DFT results

halite-type GaN with erbium replacing 4.17% of the host cations, zero pressure, one Ga46Er2N48 SQS by r²SCAN (remark: the same calculation in r2SCAN+rVV10 missed its lab check) -> relative energy with respect to the wurtzite phase 876.6 meV per formula unit
GaN:Ca,Si (8.33 and 8.33 cat%, respectively), layered hexagonal structure with the layers fixed flat, zero pressure, one Ga40Ca4Si4N48 SQS by r²SCAN+rVV10 (remark: not checked against measurements) -> relative energy with respect to the wurtzite phase 429.1 meV per formula unit
Ga-doped layered hexagonal Al0.83Sc0.17N (33.3% of cation sites, layers held flat), zero pressure, one Al24Ga16Sc8N48 SQS by HSE06 on r²SCAN+rVV10 geometries (remark: not checked against measurements) -> relative energy with respect to the wurtzite phase 250.3 meV per formula unit
halite-type Al0.83Sc0.17N with yttrium replacing 8.33% of the host cations, zero pressure, one Al36Sc8Y4N48 SQS by LDA (remark: the same calculation in r2SCAN+rVV10 missed its lab check) -> relative energy with respect to the wurtzite phase 127.6 meV per formula unit
B3-type AlN with cation-site occupancies of 4.17% Mg and 4.17% Zr, zero pressure, one Al44Mg2Zr2N48 SQS by r²SCAN (remark: not checked against measurements) -> relative energy with respect to the wurtzite phase 66.6 meV per formula unit
zinc blende GaN with Mg on 12.5% of the cation sites and compensating vacancies on 4.17% of the N sites, stress-free, one quasi-random Ga42Mg6N46 cell by r²SCAN+rVV10 (remark: not checked against measurements) -> relative energy with respect to the wurtzite phase 29.3 meV per formula unit
layered hexagonal (held flat) Ga0.75Sc0.25N with Gd on 12.5% of the cation sites, stress-free, one quasi-random Ga30Sc12Gd6N48 cell by LDA (remark: not checked against measurements) -> relative energy with respect to the wurtzite phase 179.6 meV per formula unit
Sc-doped layered hexagonal GaN (12.5% of cation sites, layers held flat), zero pressure, one Ga42Sc6N48 SQS by LDA (remark: not checked against measurements) -> relative energy with respect to the wurtzite phase 363.3 meV per formula unit
AlN:Mg,V (4.17 and 2.08 cat%, respectively), layered hexagonal structure with the layers fixed flat, zero pressure, one Al45Mg2VN48 SQS by GGA-PBEsol (remark: not checked against measurements) -> relative energy with respect to the wurtzite phase 153.4 meV per formula unit
scandium-doped rocksalt ZnO, dopant site fraction 4.17%, compensating cation-vacancy site fraction 2.08%, zero pressure, one Zn45Sc2O48 SQS by LDA (remark: the same calculation in r2SCAN+rVV10 missed its lab check) -> relative energy with respect to the wurtzite phase 157.2 meV per formula unit
layered hexagonal (held flat) GaN with Yb on 4.17% of the cation sites, stress-free, one quasi-random Ga46Yb2N48 cell by LDA (remark: not checked against measurements) -> relative energy with respect to the wurtzite phase 448.4 meV per formula unit
cubic zinc-blende Al0.75Sc0.25N with 12.5% of the cations substituted by Gd, zero pressure, one Al30Sc12Gd6N48 SQS by r²SCAN+rVV10 (remark: not checked against measurements) -> relative energy with respect to the wurtzite phase 113.7 meV per formula unit